First-principles data

Cu6MnTaS8 (P-4m2) by r²SCAN => shortest Mn–S bond length 2.18 Å, shortest Cu–S bond length 2.29 Å, shortest Ta–S bond length 2.31 Å
tetragonal Pd9Ga2Te (palladium gallium telluride) (P4/mmm) by r²SCAN => shortest Pd–Ga bond length 2.70 Å, minimum Pd–Pd interatomic distance 2.73 Å, shortest Pd–Te bond length 2.80 Å
orthorhombic Ca2GaRhO5 (calcium gallium rhodium oxide) (Cmc21) by r²SCAN => shortest Ga–O bond length 1.82 Å, shortest Rh–O bond length 2.03 Å, shortest Ca–O bond length 2.26 Å
monoclinic K2PaTe3 (potassium protactinium telluride) (C2/m) by r²SCAN+rVV10 => shortest Pa–Te bond length 3.11 Å, shortest K–Te bond length 3.36 Å
monoclinic Na2ScCrS4 (sodium scandium chromium sulfide) (P2/m) by r²SCAN => shortest Cr–S bond length 2.47 Å, shortest Sc–S bond length 2.57 Å, shortest Na–S bond length 2.79 Å
hexagonal As3Co6MgSb (P-6m2) by r²SCAN => shortest Co–As bond length 2.27 Å, shortest Co–Sb bond length 2.47 Å, shortest Mg–As bond length 2.84 Å
tetragonal Cs2AmO4 (cesium americium oxide) (I4/mmm) by r²SCAN => shortest Am–O bond length 1.87 Å, shortest Cs–O bond length 3.13 Å
monoclinic Mg-Co-Al compound Mg17CoAl11 (Cm) by r²SCAN => shortest Co–Al bond length 2.45 Å, minimum Al–Al interatomic distance 2.64 Å, shortest Mg–Co bond length 2.79 Å, shortest Mg–Al bond length 2.82 Å, minimum Mg–Mg interatomic distance 2.94 Å
monoclinic BaSr2UO6 (barium strontium uranium oxide) (Pc) by r²SCAN => shortest U–O bond length 2.07 Å, shortest Sr–O bond length 2.46 Å, shortest Ba–O bond length 2.62 Å
LaF3 (Pnma) by r²SCAN => shortest La–F bond length 2.44 Å
Ca2ZnSb2 (Ibam) by r²SCAN+rVV10 => shortest Zn–Sb bond length 2.71 Å, shortest Ca–Zn bond length 3.09 Å
tetragonal Sc5Ga2Te (scandium gallium telluride) (I4/mcm) by r²SCAN => minimum Ga–Ga interatomic distance 2.71 Å, shortest Sc–Ga bond length 2.83 Å, shortest Sc–Te bond length 3.06 Å
hexagonal Ta-Mo-Ir compound TaMoIr6 (P-6m2) by r²SCAN => minimum Ir–Ir interatomic distance 2.70 Å, shortest Mo–Ir bond length 2.72 Å, shortest Ta–Ir bond length 2.74 Å
monoclinic LaNb3O9 (lanthanum niobium oxide) (C2/m) by r²SCAN => shortest Nb–O bond length 1.87 Å, shortest La–O bond length 2.56 Å
Y4ScTe5 (I4/mmm) by r²SCAN+rVV10 => shortest Sc–Te bond length 2.85 Å, shortest Y–Te bond length 3.02 Å
SrAu10Ge2 (Fmmm) by r²SCAN => minimum Au–Au interatomic distance 2.76 Å, shortest Au–Ge bond length 2.76 Å, shortest Sr–Au bond length 3.17 Å